Computed values

Rb4Bi3SbF16 (P1) by a switching path (energies and Berry phases in PBEsol) -> theoretical polarization switching field 17.4 MV/cm
Bi₂MoO₆ (Pca2₁, #29) by a switching path (energies and Berry phases in r²SCAN) -> theoretical polarization switching field 12.5 MV/cm
Ge₅P₁₂Se₅ (Pm, #6) by a switching path (energies and Berry phases in r²SCAN+rVV10) -> theoretical polarization switching field 15.7 MV/cm
RbLi₂I₂Br (Imm2, #44) by a switching path (energies and Berry phases in r²SCAN+rVV10) -> theoretical polarization switching field 8.6 MV/cm
Sn₅P₁₂S₅ (P2₁, #4) by a switching path (energies and Berry phases in r²SCAN+rVV10) -> theoretical polarization switching field 15.6 MV/cm
Bi₈Fe₅Cr₃O₂₄ (P1, #1) by a switching path (energies and Berry phases in r²SCAN+U) -> theoretical polarization switching field 21.1 MV/cm
CaCdFeTaO6 (R3) by a switching path (energies and Berry phases in r²SCAN+U) -> theoretical polarization switching field 1.0 MV/cm
La2FeInO6 (C2/m) by a symmetry test for polarity (on r²SCAN+U's structure) -> theoretical polarization switching field 0 MV/cm
BiSeBr (Pnma) by a symmetry test for polarity (on r²SCAN+D4's structure) -> theoretical polarization switching field 0 MV/cm
Li₂Al₄NbVN₈ (P2₁, #4) by a switching path (energies and Berry phases in r²SCAN) -> theoretical polarization switching field 28.1 MV/cm
MoO3 (Pna21) by a switching path (energies and Berry phases in r²SCAN+U) -> theoretical polarization switching field 3.2 MV/cm
La2BiFe3O9 (P3c1) by a switching path (energies and Berry phases in r²SCAN+U) -> theoretical polarization switching field 4.0 MV/cm
Zn₃FeTi₄O₁₂ (R3, #146) by a switching path (energies and Berry phases in r²SCAN) -> theoretical polarization switching field 164.9 MV/cm
BaPb₁₄Ti₁₆SnO₄₈ (P4mm, #99) by a switching path (energies and Berry phases in r²SCAN) -> theoretical polarization switching field 5.0 MV/cm
MnTiO₃-II by a switching path (energies and Berry phases in r²SCAN+U) -> theoretical polarization switching field 10.3 MV/cm
LiMnF₃ (P3c1, #158) by a switching path (energies and Berry phases in r²SCAN+U) -> theoretical polarization switching field 85.7 MV/cm